At the G0W0@ωB97X-D3(BJ)//ωB97X-D3(BJ) level, gaseous V(SiH3)Cl3 (name: trichloro(silyl)vanadium) (remark: not checked against measurements) shows a binding energy of occupied level 7 (counted from the highest, with levels of like energy grouped) of 12.6 eV, a binding energy of occupied level 8 (counted from the highest, with levels of like energy grouped) of 12.8 eV, a binding energy of occupied level 9 (counted from the highest, with levels of like energy grouped) of 12.9 eV, a binding energy of occupied level 10 (counted from the highest, with levels of like energy grouped) of 13.3 eV, a binding energy of occupied level 11 (counted from the highest, with levels of like energy grouped) of 13.3 eV and a binding energy of occupied level 12 (counted from the highest, with levels of like energy grouped) of 13.3 eV.